Computed values

At the HSE06+D3(BJ) level, HgB2C8N8 (space group No. 164) (same cell size and shape as ZnB2C8N8) shows a computed smallest valence-to-conduction band gap at the same k-point of 6.165 eV. At the r2SCAN meta-GGA level, MnCo4Ga3 (space group No. 47) (remark: doubtful) shows a density of states N(E) averaged over approximately EF ± 0.2 eV of 0.373 states/eV per atom, a spin polarization near EF of 46.68 % and a largest atomic spin magnetic moment of 3.423 μB. At the PET-OMAD-S (machine-learned potential) level, MgZnGaAl2 (space group No. 107) shows a G_Hill of 24.30 GPa, a VRH-averaged elastic modulus E of 64.65 GPa, a single-crystal elastic constant C11 of 90.18 GPa, a single-crystal elastic constant C12 of 54.80 GPa, a single-crystal elastic constant C13 of 36.81 GPa and a single-crystal elastic constant C33 of 137.3 GPa. At the r2SCAN meta-GGA level, Ti4PtGa (space group No. 97) (+0.8% (110) biaxial strain) shows a density of states N(E) averaged over approximately EF ± 0.2 eV of 1.234 states/eV per atom, a strain energy of 0.581 meV/atom and a half-trace of the in-plane stress tensor (compression negative) of 0.833 GPa. According to DFT-LDA, CsGaCl3 (space group No. 221) has a heat of formation of -1.65 eV per atom. At the PET-OMat-S (machine-learned potential) level, In5AlN3As3 (space group No. 156) ([0001], [11-20] shear strain component = +3%) shows a strain energy of 1.199 meV/atom and a shearing stress (τ) of 0.663 GPa. At the optPBE-vdW level, Ca4Se3 (space group No. 166) shows a volume per atom of 29.3 A^3/atom. According to optPBE-vdW, NbSnPtS6 (space group No. 156) (remark: doubtful: it includes the strain energy of another functional's geometry) has a heat of formation of -0.68 eV per atom.